compound  symmetry  theory  density of states within about 0.4 eV of the Fermi level [states/eV per atom]
hexagonal Zr2Se  P63/mmc, no. 194  MS-B86bl  0.576